DFT results

Pb6S5 (C2/m)
functional: r²SCAN+rVV10
net moment: 0.0 μB/atom

MgTi2O4 (Fd-3m)
functional: DFT (PBEsol)
energy of formation: -2.9 eV/atom